First-principles data

wurtzite magnesium sulphide / DFT (PBE) / single-crystal elastic constant C33 80.97 GPa / single-crystal elastic constant C44 18.79 GPa / isotropic Poisson ratio (VRH) 0.343 / polycrystalline P-wave velocity 6.348 km/s / isotropic aggregate VS 3.103 km/s / Debye temperature derived from elastic moduli 364.7 K